formula  symmetry  method  formation energy per atom [eV/atom]
Ra2BiCoO6  Cm  r2SCAN+U  -1.9